At the PBEsol level, Pt2GeSi [#99] shows an incompressibility of 182 GPa.
At the MACE-MPA-0+D3(BJ) (machine-learned potential) level, the (11-20) surface plane of Al5P2As3 [#160] (t_film = 7.9 Å) shows a surface energy of 0.94 J/m2.
According to PBE, PbNb6Si [#200] has an incompressibility of 165 GPa.
At the PBE level, the (11-20) surface plane of MoSiC2 [#160] (t_film = 4.7 Å) shows a work function φ of 4.67 eV.